r²SCAN+rVV10 on rescaled r²SCAN geometries run on cubic ScAl3 in #221, F trapped at a vacancy of Al, fluorine with 1 Al and 2 Sc in its coordination shell (remark: not checked against measurements) finished: interstitial F–vacancy binding energy without zero-point correction (positive = attractive) = 1.22 eV, Eb(F–vacancy) for interstitial F (positive = bound, incl. r²SCAN ZPE) = 1.23 eV
PBEsol on rescaled r²SCAN geometries run on cubic Ag in #225, F trapped at a vacancy, F coordinated by 12 Ag (remark: not checked against measurements; it has a very soft mode at the vacancy, so its vibrations are rough) finished: Eb(F–vacancy) for interstitial F (positive = bound, incl. r²SCAN ZPE) = 1.64 eV
PBEsol on rescaled r²SCAN geometries run on HfN in Fm-3m, F trapped at a vacancy of N, F next to 6 Hf (remark: not checked against measurements) finished: interstitial F–vacancy binding energy without zero-point correction (positive = attractive) = 2.64 eV, Eb(F–vacancy) for interstitial F (positive = bound, incl. r²SCAN ZPE) = 2.72 eV
r²SCAN run on TiSi2 in Cmcm, F trapped at a vacancy of Ti, F next to 1 Si, host Si displaced off the lattice sites (remark: not checked against measurements) finished: interstitial F–vacancy binding energy without zero-point correction (positive = attractive) = 1.75 eV, binding energy Eb between the vacancy and the F interstitial (zero-point vibrations included, positive if binding is favourable) = 1.76 eV
PBEsol on rescaled r²SCAN geometries run on cubic Ni3Si in #221, F trapped at a vacancy of Si, F coordinated by 12 Ni (remark: not checked against measurements) finished: interstitial F–vacancy binding energy without zero-point correction (positive = attractive) = 2.95 eV
r²SCAN+rVV10 on rescaled r²SCAN geometries run on tetragonal AlTiN2 in #141, F trapped at a vacancy of N, fluorine with 3 Al and 3 Ti in its coordination shell (remark: not checked against measurements) finished: interstitial F–vacancy binding energy without zero-point correction (positive = attractive) = 5.91 eV, Eb(F–vacancy) for interstitial F (positive = bound, incl. r²SCAN ZPE) = 5.92 eV
RPBE on rescaled r²SCAN geometries run on cubic TaC in #225, F trapped at a vacancy of Ta, F adjacent to 5 Ta and 7 C, with off-site displacement of host C (remark: not checked against measurements) finished: interstitial F–vacancy binding energy without zero-point correction (positive = attractive) = 3.03 eV, Eb(F–vacancy) for interstitial F (positive = bound, incl. r²SCAN ZPE) = 3.05 eV
r²SCAN+rVV10 on rescaled r²SCAN geometries run on tetragonal Al2Cu in #140, F trapped at a vacancy of Al, F coordinated by 2 Al (remark: not checked against measurements) finished: interstitial F–vacancy binding energy without zero-point correction (positive = attractive) = 0.69 eV, Eb(F–vacancy) for interstitial F (positive = bound, incl. r²SCAN ZPE) = 0.70 eV
r²SCAN run on cubic WN in #221, F trapped at a vacancy of W, F coordinated to 3 W, host N in off-lattice positions (remark: not checked against measurements; the lowest interstitial has a host atom off its site, which may take a high barrier to reach; in the undisturbed crystal it would dissolve less, bind to vacancies much more strongly and perhaps move faster) finished: interstitial F–vacancy binding energy without zero-point correction (positive = attractive) = 3.34 eV, binding energy Eb between the vacancy and the F interstitial (zero-point vibrations included, positive if binding is favourable) = 3.34 eV
PBEsol on rescaled r²SCAN geometries run on cubic Mo3Si in #223, F trapped at a vacancy of Mo, fluorine with 3 Mo and 3 Si in its coordination shell (remark: not checked against measurements) finished: interstitial F–vacancy binding energy without zero-point correction (positive = attractive) = 3.40 eV, Eb(F–vacancy) for interstitial F (positive = bound, incl. r²SCAN ZPE) = 3.42 eV
PBEsol on rescaled r²SCAN geometries run on tetragonal Al3Ti in #139, F trapped at a vacancy of Ti, F coordinated by 3 Al (remark: not checked against measurements) finished: interstitial F–vacancy binding energy without zero-point correction (positive = attractive) = 1.63 eV, Eb(F–vacancy) for interstitial F (positive = bound, incl. r²SCAN ZPE) = 1.65 eV
r²SCAN run on CoAl in Pm-3m, F trapped at a vacancy of Al, F next to 4 Al and 1 Co, one Co atom moved from its own site to a site of Al (remark: not checked against measurements; run without spin, though r2SCAN would give the crystal moments; run without spin, though it lies lower with spin) finished: interstitial F–vacancy binding energy without zero-point correction (positive = attractive) = 2.58 eV, binding energy Eb between the vacancy and the F interstitial (zero-point vibrations included, positive if binding is favourable) = 2.62 eV